- SrSbAsO6 [P312]: PBEsol refractive index at 193 nm 1.939, optical constant k at λ = 193 nm 0.229, direction-averaged n(0) 1.877, birefringence Δn (ne − no) -0.190